r²SCAN+rVV10 on r²SCAN geometries predicts that one impact of a neutral 25 eV He atom on clean W(100) surface (incident along the normal, on a line that passes 0.81 Å from W at the top and 1.67 Å from W 1.5 Å below the top, slab at 0 K, at the moment of the greatest force on the projectile) (remark: not checked against measurements; one trajectory, not a mean) has a potential energy (relative to the slab at rest and the projectile far away) of 21.59 eV.